DFT results

Within r²SCAN+rVV10, SiHMe3 adsorbed on dried amorphous SiO2, with strained, exposed Si and 1.4 free OH per nm² (non-dissociative adsorption, θ = 0.69 nm⁻²) (remark: one small patch, and a learned potential made the glass; the surface is metastable, as it has a lower form; at best metastable, as a reacted form is lower in r2SCAN+rVV10) is found to have a deformation energy of the surface of 0.56 eV, a deformation energy of the adsorbate of 0.16 eV, an interaction energy of the deformed adsorbate and surface of -1.33 eV and a nonlocal dispersion term of the adsorption energy of -0.29 eV.